Simulation summary

Task: estimate the r2SCAN+rVV10 result for BiSb₃Te₃ (No. 166).
Answer: volume 32.9 Å³ per atom

Q: What does r2SCAN+rVV10 give for Ag₂HgGeSeS₃ (No. 7)?
A: The magnetization M is 0.00 μB per atom.

Task: estimate the Meep, on r2SCAN with the gap of HSE06 result for ZnBeGe₂N₄ (No. 82).
Answer: WGP extinction ratio at 193 nm 16.4 dB and wire-grid polarizer transmittance at 193 nm 27 %

Q: What does r2SCAN+D4 give for CuHg₂BS₄ (No. 121)?
A: The bulk modulus is 81 GPa.